RhNiCu2 (space group R-3m), neutral Va_Rh, pure-element reservoirs, 36-atom supercell by SevenNet-l3i5 (machine-learned potential) => defect formation enthalpy ΔHf 1.24 eV
SrAg9Zn3 (space group C2/m), neutral O interstitial, 26-atom cell, from the pure elements by PBEsol (remark: doubtful: it relaxed to a cell whose proportions differ from the given one's by over 8%) => defect formation enthalpy ΔHf -1.73 eV
Ru3CuAl6 (space group Amm2), neutral Va_Al (site 2 of 6), pure-element reservoirs, 30-atom supercell by r2SCAN => defect formation enthalpy ΔHf 1.66 eV
Zr4BN3 (space group Pm-3m), neutral B vacancy, 32-atom cell, from the pure elements by r2SCAN+SOC => defect formation enthalpy ΔHf 0.82 eV
CaPdPtGe2 (space group I-4m2), neutral Va_Ge, pure-element reservoirs, 25-atom supercell by HSE06 (remark: doubtful: it includes the strain energy of another functional's geometry) => defect formation enthalpy ΔHf 1.35 eV
TiFe2Al (space group P4/mmm), neutral Va_Ti, pure-element reservoirs, 32-atom supercell by PBEsol => defect formation enthalpy ΔHf 4.40 eV
MgYSc4Se8 (space group R3m), neutral Va_Se (next to 4 Sc), pure-element reservoirs, 28-atom supercell by mBEEF (remark: doubtful: it includes the strain energy of another functional's geometry) => defect formation enthalpy ΔHf 4.53 eV
Zr4CuC2 (space group Cmcm), neutral Cu_Zr (next to 3 C), pure-element reservoirs, 28-atom supercell by PBEsol => defect formation enthalpy ΔHf 2.75 eV